First-principles data

According to r2SCAN+rVV10, RuO4 adsorbed on a full inhibitor layer of butylphosphonic acid (bound by BuPO3H2 + OH* → PC4H10O3* + H2O; 3.4 per nm²), less one molecule per cell, on a-SiO2 with a surface OH coverage of 4.1 per nm² (surface cell area 1.45 nm²) (remark: not checked against measurements; one patch of a glass that a learned potential made; the slab has a lower form) has a molecular adsorption energy (negative if bound) of -0.65 eV.